Computed values

LDA predicts that tetragonal SrCaO2 in I4_1/amd, No. 141 (remark: doubtful: it includes the strain energy of another functional's geometry) has a relative energy E_rel (reference: R-3m structure) of 7.44 meV per atom.
r²SCAN predicts that Ba2STe in R3m has a relative energy E_rel (reference: R-3m structure) of 60.90 meV per atom.
HSE12s predicts that rhombohedral silicon monophosphide in R3m, No. 160 (remark: doubtful: it includes the strain energy of another functional's geometry) has a relative energy E_rel (reference: R-3m structure) of -0.04 meV per atom.
r2SCAN+rVV10 gives tetragonal aluminium monoxycarbide in I-42d, No. 122 (remark: doubtful: it includes the strain energy of another functional's geometry) a relative energy E_rel (reference: R-3m structure) of 28.33 meV per atom.
HISS gives tetragonal Sc2SbTe in P4/mmm, No. 123 (remark: doubtful: it includes the strain energy of another functional's geometry) a relative energy E_rel (reference: R-3m structure) of 4.39 meV per atom.
vdW-DF3-opt2 gives trigonal boron monoselenide in P-3m1, No. 164 (remark: doubtful: it includes the strain energy of another functional's geometry) a relative energy E_rel (reference: R-3m structure) of 3.17 meV per atom.
rSCAN predicts that hexagonal yttrium hypocarbide in P6_3/mmc, No. 194 (remark: doubtful: it includes the strain energy of another functional's geometry) has a relative energy E_rel (reference: R-3m structure) of 32.84 meV per atom.
PBEsol+D3(BJ) gives orthorhombic MgHgS2 in Pmc2_1, No. 26 (remark: doubtful: it includes the strain energy of another functional's geometry) a relative energy E_rel (reference: R-3m structure) of -46.33 meV per atom.